DFT results

cubic MgPdCuZn (#216); r2SCAN meta-GGA; absorptive part of the interband relative permittivity at 3 eV: 5.7; absorptive part of the interband relative permittivity at 5 eV: 5.2
K2PbF4 (Pbam); r2SCAN meta-GGA; mean net atomic charge of K from Bader analysis: 0.89 e; mean net atomic charge of Pb from Bader analysis: 1.56 e; mean net atomic charge of F from Bader analysis: -0.83 e